DFT results

| compound | space group | case | method | remark | result | lab value |
|---|---|---|---|---|---|---|
| HgSe8Zn7 | #6 | - | r2SCAN+D3(BJ) | - | calculated largest energy gap near the Fermi level 1.214 eV; calculated electronic gap between occupied and empty levels 1.214 eV | - |
| zinc-blende GaP | F-43m | Sc substituting for Ga, 1 in 16 | PBEsol | - | calculated largest energy gap near the Fermi level 1.369 eV; calculated electronic gap between occupied and empty levels 1.369 eV | undoped GaP (zincblende, F-43m): band gap 2.3 eV (300 K) |
| AgGaS4Sn | #82 | - | PBEsol | - | calculated largest energy gap near the Fermi level 1.346 eV; calculated electronic gap between occupied and empty levels 1.346 eV | - |
| AgBaI3 | #12 | neutral Ba-site vacancy, 30 atoms per supercell | HSE06 | doubtful: the moment doesn't fit the electron count, so bands are partly filled on this k-mesh | calculated largest energy gap near the Fermi level 2.980 eV; calculated electronic gap between occupied and empty levels 0.000 eV; net spin magnetization integrated over the cell 0.973 μ_B; largest atomic spin magnetic moment 0.287 μ_B | - |